Calculated properties

| formula | case | functional | remark | result |
|---|---|---|---|---|
| amorphous phase of InGaZnO4 | reaction Zn-O + H2S → Zn-SH + H-O of one molecule with one Zn-O bond, at one 2.06 Å bond picked as typical, with the attacked Zn bonded to 5 O, and the leaving O to 1 Ga, 1 Zn and 2 In at angles of 95°, 104° and 125° to the bond, in the product | r2SCAN+rVV10 | a learned potential made the glass; other bonds change too; the molecule falls apart with no barrier | distance from the attacked Zn to the leaving O 3.17 Å; distance from the attacked Zn to the molecule's S 2.47 Å; distance from the molecule's S to the transferred H 2.11 Å; distance from the leaving O to the transferred H 0.98 Å |
| amorphous phase of Zn2SiO4 | reaction Zn-O + H2 → Zn-H + H-O of one molecule with one Zn-O bond, representative Zn–O bond of 1.94 Å, attacked Zn 4-coordinated by O, leaving O bonded to 1 Si and 2 Zn at 101° and 134° to the bond, product state | r2SCAN+rVV10 | a learned potential made the glass; other bonds change too; reducing the cations instead may be far more favourable | distance from the attacked Zn to the leaving O 2.62 Å; distance from the attacked Zn to the molecule's attacking H 1.57 Å; distance from the molecule's attacking H to the transferred H 2.82 Å; distance from the leaving O to the transferred H 1.01 Å |